- tetragonal Al₂Ag₅Cu (P4/mmm): r2SCAN+rVV10 calculated band gap 0.00 eV
- orthorhombic ThGeTe₄ (Cmc2₁): HSE06 calculated band gap 1.14 eV